At the r2SCAN meta-GGA level, Bi₂Te₂O₇ (space group C2/m) shows a calculated band-gap energy of 2.95 eV.

According to M06-SX, MgScPtAu (space group F4̄3m) has a calculated band-gap energy of 0.00 eV.

According to r2SCAN meta-GGA, TaTi₃C₂N₂ (space group P3m1) (on the lattice of TaMo3C2N2) has a calculated band-gap energy of 0.00 eV.

At the DFT (PBEsol) level, rock-salt magnesium selenide (+2.4% uniaxial strain along [001], other dimensions held) shows a calculated band-gap energy of 1.64 eV. When unstrained MgSe (zinc blende, F-43m) is measured, the band gap is 4.05 eV (300 K).

At the DFT (PBEsol) level, Hf₂AuC (space group R3m) (on the lattice of Nb2AuC) shows a calculated band-gap energy of 0.00 eV.

According to HSE06 hybrid DFT, Mg₂SnSiAs₄ (space group I4̄) (on the lattice of Cd2SnSiAs4) has a calculated band-gap energy of 1.71 eV.

According to DD-r2SCANH, PbAlBHfSe₆ (space group R3) has a calculated band-gap energy of 2.34 eV.

At the r2SCAN meta-GGA level, CsKBr₂ (space group R3̄m) shows a calculated band-gap energy of 4.90 eV.

According to GFN1-xTB (tight binding), MoSi₅C₆ (space group P3m1) has a calculated band-gap energy of 0.00 eV.

At the DFT (PBEsol) level, MgRh₅ (space group R32) (+2.4% biaxial strain in the (0001) plane, other dimensions held) shows a calculated band-gap energy of 0.00 eV.

At the DFT (PBEsol) level, Cs₂GeCl₅I (space group I4mm) (+0.75% biaxial strain in the (110) plane) shows a calculated band-gap energy of 1.07 eV.

According to evGW0@r2SCAN, Cd₂GeSiN₄ (space group I4̄) has a calculated band-gap energy of 2.60 eV.

At the r2SCAN meta-GGA level, SrLu₂O₄ (strontium lutetium oxide) (space group Cmcm) shows a calculated band-gap energy of 3.45 eV.

At the B1WC level, RbScZnBr4Cl2 (space group C2) shows a calculated band-gap energy of 4.27 eV.

At the HSE06 hybrid DFT level, RbNaAu4P2 (space group I-4) shows a calculated band-gap energy of 0.90 eV.

According to PBEsol+DMFT, B2 rhodium aluminide (-2% uniaxial strain along [110]) has a calculated band-gap energy of 0.00 eV.